First-principles data

- Cu, (110) film, about 11 Å thick, with Ag for the outermost Cu: r²SCAN work function 4.1 eV
- Mg₂Si₂Zn(001) surface in P2/c, 6.7 Å thin film: r²SCAN work function 3.8 eV
- InSb₂ScTe₆, neutral vacancy on the Te sublattice (site 3 of 6) in a sheet, 20-atom host supercell: PBEsol (remark: doubtful) work function 4.3 eV
- rock-salt OZn(110) surface in Fm-3m, 13.8 Å thin film: PBE work function 5.1 eV [measured: OZn (wurtzite, P63mc): work function = 4.5 eV (nominal, varies with doping and surface)]
- cubic NZr(001) surface, 9.2 Å thin film: PBEsol work function 2.3 eV [measured: NZr (Fm-3m): work function = 3.9 eV]
- NiS, (001)-oriented film, about 14 Å thick, with tellurium in place of the outermost sulfur: LDA work function 4.2 eV
- Al₂CuRu(110) surface in P4/mmm, 4.3 Å thin film: PBE work function 4.6 eV
- CoMoSi(110) surface in F-43m, 5.9 Å thin film: PBE work function 4.7 eV
- Mo₃NbW₂(010) surface in Amm2, 9.0 Å thin film: PBE work function 4.6 eV
- CoGeNiSi(010) surface in Pmc2₁, 5.8 Å thin film: PBE work function 4.0 eV
- Ba₂BiIn(010) surface in Amm2, 8.0 Å thin film: PW91 work function 2.9 eV
- AgCu(110) surface in P4/nmm, 7.9 Å thin film: PBEsol (remark: doubtful: the k-mesh, or the interpolation on it, may be too coarse) work function 4.5 eV
- D019 InTi₃(0001) surface, 9.5 Å thin film: revPBE work function 3.7 eV
- GaSe, Fe atom occupying a Ga lattice site in a sheet, sublattice concentration 1/18: PBEsol work function 5.0 eV
- GePtRuSi(001) surface in P2₁, 14.8 Å thin film: LAK work function 4.3 eV
- body-centered cubic Mo(001) surface, 12.6 Å thin film: PBE work function 3.8 eV [measured: work function = 4.5 eV (single crystal, (001) face, thermionic emission)]